First-principles data

Compound & System & Method & Remark & Enthalpy at 298 K relative to the separated reactants [kJ/mol] \\
\hline
intermediate of the gas-phase ligand exchange Ni(CH2CHCH2)Cp + Ga(CH3)3 → Ni(CH3)Cp + Ga(CH2CHCH2)(CH3)2 & singlet spin state, old bonds retained alongside the new & PBE0-D3(BJ)//ωB97X-D3(BJ) & not checked against measurements & 36.1 \\
the reactant complex of the gas-phase ligand exchange Ni(acac)2 + SiCl4 → Ni(acac)Cl + SiCl3OC(CH3)(CHC(CH3)(O)) & triplet; acac: acetylacetonate & r2SCAN-D4//ωB97X-D3(BJ) & not checked against measurements; a ground state's spin is unsure & -23.1 \\
product complex (PC) for the ligand exchange TiF$_{4}$(g) + Ga(CH$_{3}$)$_{3}$(g) → Ti(CH$_{3}$)F$_{3}$(g) + Ga(CH$_{3}$)$_{2}$F(g) & spin singlet & ωB97M-V//ωB97X-D3(BJ) & not checked against measurements & -56.0 \\
the reactant complex of the gas-phase ligand exchange Co(tmeda)Cl2 + SiH2Cl2 → CoH(tmeda)Cl + SiHCl3 & quartet; tmeda: tetramethylethylenediamine & r2SCAN-D4//ωB97X-D3(BJ) & not checked against measurements & -19.0 \\
the product complex of the gas-phase ligand exchange Co(Me-amd)2 + Al(CH3)3 → Co(Me-amd)(CH3) + Al(Me-amd)(CH3)2 & quartet; Me-amd: N,N'-dimethylacetamidinate & PW6B95-D3(BJ)//ωB97X-D3(BJ) & not checked against measurements & -161.4 \\
the reactant complex of the gas-phase protolysis Ta(CH3)3(NH2)Cl + NH3 → Ta(CH3)3(NH2)2 + HCl & singlet & PBE0-D3(BJ)//ωB97X-D3(BJ) & not checked against measurements & -45.2 \\
an intermediate of the gas-phase ligand exchange TiH3I + BH3 → TiH4 + BH2I & singlet, with both the old and the new bonds & ωB97M-V//ωB97X-D3(BJ) & not checked against measurements & -97.7 \\
association complex formed by SiH$_{3}$OCH$_{3}$ and BH$_{3}$ in the gas phase before they exchange ligands to yield SiH$_{4}$ and BH$_{2}$OCH$_{3}$ & spin singlet & r2SCAN-D4//ωB97X-D3(BJ) & not checked against measurements & -73.8 \\
pre-reactive complex for the protonolysis reaction Al(C$_{2}$H$_{5}$)(NH$_{2}$)$_{2}$ + NH$_{3}$ → Al(NH$_{2}$)$_{3}$ + C$_{2}$H$_{6}$ in the gas phase & spin singlet & ωB97M-V//ωB97X-D3(BJ) & not checked against measurements & -77.2 \\
product complex of the gas-phase oxygen transfer Rh(MeCp) + N2O → RhO(MeCp) + N2 & triplet spin state & PW6B95-D3(BJ)//ωB97X-D3(BJ) & not checked against measurements & -232.5 \\
reactant complex of the gas-phase ligand exchange SiF4 + Si(CH3)3(N(CH3)2) → SiF3N(CH3)2 + SiF(CH3)3 & spin singlet & r2SCAN-D4//ωB97X-D3(BJ) & not checked against measurements & -33.0 \\
an intermediate of the gas-phase oxidative addition TaHCp2 + N2H4 → TaH(NH2)2Cp2 & triplet, with both the old and the new bonds & PBE0-D3(BJ)//ωB97X-D3(BJ) & not checked against measurements; strong spin-orbit coupling is left out & 67.2 \\
product complex of the gas-phase ligand exchange Cu(dmap)2 + Al(CH3)2Cl → Cu(dmap)Cl + Al(dmap)(CH3)2 & doublet; dmap: 1-dimethylamino-2-propoxide & PW6B95-D3(BJ)//ωB97X-D3(BJ) & not checked against measurements & -244.3 \\
the reactant complex of the gas-phase protolysis Si(CH3)4 + HI → SiI(CH3)3 + CH4 & singlet & ωB97M-V//ωB97X-D3(BJ) & not checked against measurements & -1.7 \\
reactant complex of the gas-phase oxidative addition RhCp(CO) + HF → RhHCpF(CO) & spin singlet & PBE0-D3(BJ)//ωB97X-D3(BJ) & not checked against measurements & -29.1 \\
association complex formed by RuHCl$_{3}$ and BH$_{3}$ in the gas phase before they exchange ligands to yield RuH$_{2}$Cl$_{2}$ and BH$_{2}$Cl & spin singlet & r2SCAN-D4//ωB97X-D3(BJ) & not checked against measurements; a ground state's spin is unsure & -78.4 \\
Pt(CH$_{3}$)$_{2}$(CO)···HBr precursor complex on the gas-phase oxidative-addition pathway to PtH(CH$_{3}$)$_{2}$Br(CO) & spin singlet & PBE0-D3(BJ)//ωB97X-D3(BJ) & not checked against measurements & -48.5 \\
an intermediate of the gas-phase ligand exchange Al(C2H5)F2 + Zn(C2H5)2 → Al(C2H5)2F + Zn(C2H5)F & singlet, with both the old and the new bonds & ωB97M-V//ωB97X-D3(BJ) & not checked against measurements & -75.0 \\
intermediate complex in the gas-phase protolytic reaction between W(OH)₃Br₂ and H₂O forming W(OH)₄Br and HBr & doublet, whose only reacting bonds are the old H-O and the new W-O & ωB97M-V//ωB97X-D3(BJ) & not checked against measurements; strong spin-orbit coupling is left out & -15.2 \\
reactant complex of the gas-phase protolysis Pt(CH3)(cod)F + HF → Pt(cod)F2 + CH4 & singlet; cod: 1,5-cyclooctadiene & PW6B95-D3(BJ)//ωB97X-D3(BJ) & not checked against measurements & -61.5 \\
reaction intermediate of ReCl$_{5}$ + AlI$_{3}$ → ReCl$_{4}$I + AlClI$_{2}$ (ligand exchange, gas phase) & S = 1, with both the original and the newly formed bonds & PBE0-D3(BJ)//ωB97X-D3(BJ) & not checked against measurements; strong spin-orbit coupling is left out & -97.6 \\
the reactant complex of the gas-phase abstraction Ru(cod)(CO)3 + H → Ru(cyclo[CH2CH2CHCHCH2CHCHCH])(CO)3 + H2 & doublet; cod: 1,5-cyclooctadiene & PW6B95-D3(BJ)//ωB97X-D3(BJ) & not checked against measurements & -115.8 \\
an intermediate of the gas-phase ligand exchange ZrF4 + SiH2Cl2 → ZrHF3 + SiHCl2F & singlet, with both the old and the new bonds & PBE0-D3(BJ)//ωB97X-D3(BJ) & not checked against measurements & 66.1 \\
intermediate of the gas-phase ligand exchange AlF3 + Al(N(CH3)2)3 → Al(N(CH3)2)F2 + Al(N(CH3)2)2F & singlet spin state, old bonds retained alongside the new & PW6B95-D3(BJ)//ωB97X-D3(BJ) & not checked against measurements & -238.2 \\
reactant complex of the gas-phase oxidative addition NbHCp2 + SiH2Cl2 → NbH(SiH2Cl)Cp2Cl & triplet spin state & r2SCAN-D4//ωB97X-D3(BJ) & not checked against measurements & -15.6 \\
reactant complex of the gas-phase abstraction Cu(hfac)(vtms) + H → Cu(Si(CH2)(CH3)2(CHCH2))(hfac) + H2 & doublet; hfac: hexafluoroacetylacetonate, vtms: vinyltrimethylsilane, SiC5H12 & r2SCAN-D4//ωB97X-D3(BJ) & not checked against measurements & -53.4 \\
the reactant complex of the gas-phase silylation CoCl2 + SiH2Cl2 → Co(SiHCl2)Cl + HCl & quartet & r2SCAN-D4//ωB97X-D3(BJ) & not checked against measurements & -35.9 \\
reactant complex of the gas-phase protolysis Cu(acac)2 + H2O2 → Cu(acac)(OOH) + Hacac & doublet; Hacac: acetylacetone (enol), acac: acetylacetonate & PW6B95-D3(BJ)//ωB97X-D3(BJ) & not checked against measurements & -36.9 \\
reaction intermediate of MoO$_{2}$F$_{2}$ + TiCl$_{4}$ → MoO$_{2}$ClF + TiCl$_{3}$F (ligand exchange, gas phase) & singlet spin state, old bonds retained alongside the new & ωB97M-V//ωB97X-D3(BJ) & not checked against measurements & -17.8 \\
product complex (PC) of the gas-phase ligand-transfer reaction Co(acac)2 + SiCl$_{4}$ → Co(acac)Cl + SiCl$_{3}$OC(CH$_{3}$)(CHC(CH$_{3}$)(O)) & quartet; acac: acetylacetonate & r2SCAN-D4//ωB97X-D3(BJ) & not checked against measurements & -29.2 \\
reactant complex of the gas-phase oxidative addition Cu(hfac) + CH3OH → CuH(CH3O)(hfac) & singlet; hfac: hexafluoroacetylacetonate & r2SCAN-D4//ωB97X-D3(BJ) & not checked against measurements & -100.5 \\
product complex (PC) for the ligand exchange InH$_{2}$F(g) + AlH$_{3}$(g) → InH$_{3}$(g) + AlH$_{2}$F(g) & spin singlet & ωB97M-V//ωB97X-D3(BJ) & not checked against measurements & -211.2 \\